First-principles data

CuMoTi (space group P4/nmm), Ta$_{Ti}$ center, substitution level 1/8; r2SCAN-L; N(E) within ~0.4 eV of E$_F$: 0.573 states/eV per atom
TiIrSi (space group Pnma), neutral Si vacancy, 24-atom cell; HISS (remark: doubtful: the average over energy may be far from the value at the Fermi level itself, and can even change the other way); N(E) within ~0.4 eV of E$_F$: 0.332 states/eV per atom
Re3P4 (space group P-1), W substituting for Re (11-fold site), 1 in 15; r2SCAN meta-GGA; N(E) within ~0.4 eV of E$_F$: 0.385 states/eV per atom
TaNb$_2$Zr$_3$Ge$_4$ (space group P2/m); DFT (PBEsol); N(E) within ~0.4 eV of E$_F$: 0.409 states/eV per atom; mixing energy relative to Zr$_5$TaGe$_4$ and Nb$_5$TaGe$_4$ in the P4/m structure: -10.92 meV per atom
Pt$_5$S$_5$Se$_3$Te$_2$ (space group P3m1), Bi$_{Se}$ center (site 1 of 3), substitution level 1/9; r2SCAN+D3(BJ); N(E) within ~0.4 eV of E$_F$: 0.285 states/eV per atom
IrZr$_3$ (space group I$\bar{4}$2m); r2SCAN meta-GGA; N(E) within ~0.4 eV of E$_F$: 1.090 states/eV per atom
Pd3Pb2Se2 (space group R-3m), neutral Se vacancy, 28-atom cell; MS-B86bl; N(E) within ~0.4 eV of E$_F$: 0.377 states/eV per atom
CuMgCa (space group P31m), V$_{Cu}$ (q = 0) center (next to 6 Ca and 3 Mg), 27-atom simulation cell; DFT (PBEsol); N(E) within ~0.4 eV of E$_F$: 0.633 states/eV per atom
Ca3Au4 (space group R-3), Ga substituting for Au (site 1 of 3), 1 in 16; HISS; N(E) within ~0.4 eV of E$_F$: 0.359 states/eV per atom
AlCuPtRh (space group F$\bar{4}$3m), Ag$_{Cu}$ center, substitution level 1/8; HSE06 hybrid DFT; N(E) within ~0.4 eV of E$_F$: 0.251 states/eV per atom
Ni$_6$PdFe (space group P$\bar{6}$m2), V$_{Ni}$ (q = 0) center (site 2 of 2), 24-atom simulation cell; HSE06 hybrid DFT (remark: doubtful: the cells may be in different spin or electronic states, so their differences needn't come from the stated change); N(E) within ~0.4 eV of E$_F$: 0.287 states/eV per atom; electron spin polarization in an energy window around E$_F$: -33.60 %; net spin magnetisation per cell: 25.31 Bohr magnetons
V3Cr (space group C2/m); rVV10; N(E) within ~0.4 eV of E$_F$: 1.230 states/eV per atom
Ti$_6$ZrGe$_4$ (space group R$\bar{3}$m); HSE06 hybrid DFT; N(E) within ~0.4 eV of E$_F$: 0.668 states/eV per atom
SnAuMg$_4$ (space group R$\bar{3}$m); DFT-LDA; N(E) within ~0.4 eV of E$_F$: 0.375 states/eV per atom
Mo$_3$B$_2$ (space group P4/mbm), Ge$_{Mo}$ center (6-fold site), with 4.17% germanium; HSE06 hybrid DFT; N(E) within ~0.4 eV of E$_F$: 0.391 states/eV per atom
ordered Hf$_{0.75}$Ti$_{0.25}$Ir$_3$ (space group P4/mmm), V$_{Hf}$ (q = 0) center (site 2 of 2), 32-atom simulation cell; DFT (PBEsol); N(E) within ~0.4 eV of E$_F$: 0.803 states/eV per atom